First-principles data

Calculations on Be4Sn4P4Bi3Sb in #1 with DFT-r2SCAN yield a mixing enthalpy with respect to Cc BeSnPBi and Cc BeSnPSb of 1.131 meV/atom. With DFT-HSE06, we obtain for Be4Sn4P4BiSb3 in #1 a mixing enthalpy with respect to Cc BeSnPBi and Cc BeSnPSb of 1.107 meV/atom.